Calculated properties

[DFT (r2SCAN)] BaBrI (P-62m): c33 = 39.19 GPa, c44 = 16.65 GPa, Poisson's ratio (Voigt–Reuss–Hill average) = 0.288, isotropic aggregate V_P = 3.027 km s⁻¹, aggregate shear-wave velocity V_S = 1.653 km s⁻¹, Debye temperature from elastic constants = 163.7 K
[hybrid DFT (HSE06)] Ni2P2Sr(100) (I4/mmm), 11.7 Å film: DOS within ~0.2 eV of E_F = 0.427 states/eV per atom
[HISS] Al2CuNi(110) (Fm-3m), 4.1 Å film: theoretical VBM–CBM gap = 0.00 eV
[DFT (r2SCAN)] CdSe2Zn(11-20) (R3m), 4.1 Å film: EA = 3.55 eV
[hybrid DFT (HSE06)] Co2Ni8Zn (C2/m) (remark: doubtful: it includes the strain energy of another functional's geometry): formation energy per atom = -0.08 eV atom⁻¹
[hybrid DFT (HSE06)] C2Hf3MoSi2 (P3m1), Mo(Hf)^× center (site 3 of 3), 32-atom cell, from the pure elements (remark: doubtful: it includes the strain energy of another functional's geometry): formation enthalpy = 1.70 eV
[r2SCAN+rVV10] cesium hexafluoroaurate(V) (R-3m), (11-20) surface plane, 4.0 Å film: surface energy per unit area = 0.17 J m⁻²
[HSE06+D3(BJ)] Mo3S7SeTa (P3m1), V(Se)^× center, 48-atom cell, from the pure elements (remark: doubtful: it includes the strain energy of another functional's geometry): formation enthalpy = 3.56 eV
[DFT (r2SCAN)] Ca3Au2Zn9 (C2/m), neutral Au interstitial, 28-atom cell, from the pure elements: formation enthalpy = 0.40 eV
[SCAN0] Mg2O8STe (P-4m2): lowest photon energy hν with α ≥ 10 μm⁻¹ = 7.476 eV, reflectance R at λ = 589 nm = 2.338 %, refractive index at 589 nm = 1.361, Im(ñ) at 589 nm = 0.000, refractive index at 193 nm = 1.531, Im(ñ) at 193 nm = 0.009
[DFT (PBEsol)] Cu3In2PdZr2 (P-4m2), Sn(In) center, 1 in 8: DOS within ~0.4 eV of E_F = 0.285 states/eV per atom
[DFT (PBEsol)] orthorhombic zinc germanium dinitride(010), 12.8 Å film: surface energy per unit area = 1.82 J m⁻²
[DFT (LDA)] CdTe2Zn (P1), Cu(Zn) center (site 1 of 3), 1 in 6 (remark: doubtful: it includes the strain energy of another functional's geometry): substitutional energy = 1.07 eV
[DFT (PBEsol)] B2Fe2Hf (I4/mmm), O(i)^× center, 40-atom cell, from the pure elements (remark: doubtful: two programs disagree under PBEsol): formation enthalpy = 0.72 eV
[r2SCAN+SOC] VCoNi3Si7 (Amm2), Sb substituting for Si (site 3 of 5), 1 in 14: DOS within ~0.4 eV of E_F = 0.405 states/eV per atom
[hybrid DFT (HSE06)] Nb2V2CN3 (P3m1), neutral C vacancy, 32-atom cell, from the pure elements (remark: doubtful: it includes the strain energy of another functional's geometry): formation enthalpy = 1.20 eV
[r2SCAN+D3(BJ)] Nb4C2SiGe (P-6m2), (11-20) surface, 4.8 Å film: DOS within ~0.2 eV of E_F = 0.351 states/eV per atom
[hybrid DFT (HSE06)] AgAsLa2 (Cmcm): DOS within ~0.2 eV of E_F = 0.479 states/eV per atom
[TM] yttrium tetraboride (P4/mbm), Te(B) center (site 2 of 3), 1 in 32: DOS within ~0.4 eV of E_F = 0.143 states/eV per atom
[HISS] Sc2SiZn3 (Fmmm), V(Sc)^× center (next to 2 Sc, 4 Si and 8 Zn), 36-atom cell: DOS within ~0.4 eV of E_F = 0.370 states/eV per atom
[r2SCAN+SOC] CuSnSb2 (I-42d): DOS within ~0.2 eV of E_F = 0.492 states/eV per atom
[BEEF-vdW] RaPo3 (P4/mbm), (100) surface, 16.5 Å film: EA = 4.17 eV
[r2SCAN+rVV10] TiSn4S5Se5 (Cm): formation energy per atom = -0.67 eV atom⁻¹
[DFT (r2SCAN)] Ag2Mg3Sr (P6/mmm), H(i)^× center, 36-atom cell: DOS within ~0.4 eV of E_F = 0.460 states/eV per atom
[optB88-vdW] barium ferroniobate (P4/mmm), Fe(Nb)^× center, 40-atom cell, from the pure elements (remark: not the ground state; doubtful: it includes the strain energy of another functional's geometry): formation enthalpy = 5.62 eV
[PET-OMAD-S (machine-learned potential)] Zr2AlSi2 (Immm): bulk modulus = 126 GPa
[optB88-vdW] barium zinc oxide(010) (Pna21), 11.0 Å film (remark: doubtful: it includes the strain energy of another functional's geometry): surface energy per unit area = 0.65 J m⁻²
[DFT (PBEsol)] Mg3Zr (P4/mmm), neutral H interstitial, 32-atom cell: DOS within ~0.4 eV of E_F = 0.546 states/eV per atom
[DFT (r2SCAN)] AuFe2Pd5 (Pbam), Au(Pd)^× center (site 3 of 3), 32-atom cell: DOS within ~0.4 eV of E_F = 0.729 states/eV per atom, DOS spin polarization near E_F = -59.72 %, total spin magnetic moment of the cell = 33.55 μB, highest spin moment of any atom = 3.488 μB
[DFT (r2SCAN)] TiAl3 (I4/mmm), Re substituting for Ti (site 1 of 2), 25% Re: DOS within ~0.4 eV of E_F = 0.433 states/eV per atom
[DFT (PBEsol)] titanium orthosilicate(001) (P-421m), 5.7 Å film: ionization potential = 7.54 eV
[hybrid DFT (HSE06)] Ti2Ni3Si4 (P-3m1), (11-20) surface, 5.7 Å film: work function φ = 4.45 eV